First-principles data

formula, space group, system, functional, computed largest E_g near the Fermi energy [eV], computed gap between the highest occupied and lowest unoccupied levels [eV]
Cs5KBi2, P-6m2, -, r²SCAN0, 0.979, 0.979
VIn2AlO6, R3, "Mn substitutional on vanadium, 1 of 4 replaced", r²SCAN+rVV10, 1.452, 0.000